Calculated properties

Task: estimate the DFT-PBEsol result for a neutral H interstitial in N3 Sc1 Y2 (Cmc21, No. 36) (36-atom cell).
Answer: calculated largest energy gap near the Fermi level 0.603 eV and calculated energy of the lowest unoccupied state relative to the highest occupied state 0.000 eV

Task: estimate the DFT-PBEsol result for an As-for-N substitution (3-fold site) in N6 O1 P4 (Pnnm, No. 58) (1 in 24).
Answer: calculated largest energy gap near the Fermi level 3.600 eV and calculated energy of the lowest unoccupied state relative to the highest occupied state 3.600 eV

Task: estimate the r²SCAN0 result for a neutral native Ca interstitial in Br4 Ca1 Sn1 (C2/m, No. 12) (36-atom cell) (remark: doubtful).
Answer: calculated largest energy gap near the Fermi level 2.556 eV

Q: What does DFT-HSE06 give for a neutral Ge antisite on the Si site in ordered Ge0.2Si0.8O2 (F222, No. 22) (30-atom cell)?
A: The calculated largest energy gap near the Fermi level is 6.835 eV and the calculated energy of the lowest unoccupied state relative to the highest occupied state is 6.835 eV.

Task: estimate the HSE06@PBE result for Pb substituting for Li (6-fold site) in Li4NCl (C2/m) (under -1.5% of biaxial strain in the (10-10) plane (on the ordered crystal's own axes), 1 in 16) (remark: doubtful).
Answer: calculated largest energy gap near the Fermi level 0.843 eV

Task: estimate the DFT-HSE06 result for Sb substituting for S in Hg2ZnSTe2 (I-4m2) (1 in 5) (remark: doubtful: the moment doesn't fit the electron count, so bands are partly filled on this k-mesh).
Answer: calculated largest energy gap near the Fermi level 0.213 eV, calculated energy of the lowest unoccupied state relative to the highest occupied state 0.000 eV, total spin moment per cell 0.750 μB and maximum atom-resolved spin moment 0.148 μB

Task: estimate the mBEEF result for N2 Ra1 Th1 (P63/mmc, No. 194).
Answer: calculated largest energy gap near the Fermi level 0.885 eV and calculated energy of the lowest unoccupied state relative to the highest occupied state 0.885 eV

Task: estimate the DFT-HSE06 result for a Mn-for-vanadium substitution in F2 O1 V1 (Pnn2, No. 34) (1 in 8) (remark: doubtful).
Answer: calculated largest energy gap near the Fermi level 0.778 eV

Q: What does DD-PBE0 give for a neutral Pb antisite on the Li site (site 2 of 2) in Ca1 Cl6 Li2 Pb1 (R3, No. 146) (30-atom cell)?
A: The calculated largest energy gap near the Fermi level is 2.647 eV, the calculated energy of the lowest unoccupied state relative to the highest occupied state is 2.498 eV, the total spin moment per cell is 1 μB and the maximum atom-resolved spin moment is 0.265 μB.

Q: What does HSE06+D3(BJ) give for Hf2 S8 Sn1 Ti1 (P3m1, No. 156)?
A: The calculated largest energy gap near the Fermi level is 1.282 eV and the calculated energy of the lowest unoccupied state relative to the highest occupied state is 1.282 eV.

Q: What does DFT-HSE06 give for a N-for-S substitution in vysotskite (PdS) (1 in 16)?
A: The calculated largest energy gap near the Fermi level is 0.392 eV and the calculated energy of the lowest unoccupied state relative to the highest occupied state is 0.000 eV.
Measurements on PdS (P42/m) find a band gap of 1.6 eV (approximate, n-type).

Q: What does PBEsol0 give for an Ir-for-Co substitution in Cl3 Co1 (C2/m, No. 12) (1 in 8)?
A: The calculated largest energy gap near the Fermi level is 3.237 eV and the calculated energy of the lowest unoccupied state relative to the highest occupied state is 3.237 eV.